PET-MAD-S 1.6 (machine-learned potential) gives L12 yttrium trialuminide a K0 of 69 GPa.
MACE-MPA-0 (machine-learned potential) gives Bh CoPt a K0 of 231 GPa.
EAM (force field) gives FePtPdNi (P2/m, monoclinic) a K0 of 195 GPa.
PET-OMat-S (machine-learned potential) predicts that Ti4Co7Ge3Si3 (R3m) has a K0 of 177 GPa.
SevenNet-0 (machine-learned potential) gives NiPt6Ga (P4/mmm, tetragonal) a K0 of 227 GPa.
PW91 predicts that fluorite-type niobium dihydride (Fm-3m, cubic) has a K0 of 177 GPa.
GGA-PBE gives Al2PAs (C2, monoclinic) a K0 of 75 GPa.
In experiments on Cu (Fm-3m), the bulk modulus is 131 GPa. GGA-PBEsol predicts that Cu (Fm-3m) has a K0 of 164 GPa.